{"compound": "Si(110), with one H on each top Si atom versus amorphous SiO2 with 4.1 OH per nm²", "system": "initial uptake of BCl3 with no inhibitor, partial pressure of the precursor: 10 Pa", "method": "transition-state theory on rev-vdW-DF2//r²SCAN+rVV10 (no better than guessing on published processes)", "remark": "this method missed its lab check on sticking probabilities; first steps on ideal surfaces, not a film's selectivity; one patch of a glass that a learned potential made; the limits are for a further step that takes 1 s or no time; the slab has a lower form; this approach missed its lab check on selectivity", "lower limit of log10 of the uptake rate on H-terminated Si(110) over that on SiO2 (400 °C)": -14.5, "lower limit of log10 of the uptake rate on H-terminated Si(110) over that on SiO2 (500 °C)": -12.6, "lower limit of log10 of the uptake rate on H-terminated Si(110) over that on SiO2 (600 °C)": -11.1, "upper limit of log10 of the uptake rate on H-terminated Si(110) over that on SiO2 (400 °C)": -8.1, "upper limit of log10 of the uptake rate on H-terminated Si(110) over that on SiO2 (500 °C)": -7.0, "upper limit of log10 of the uptake rate on H-terminated Si(110) over that on SiO2 (600 °C)": -6.2}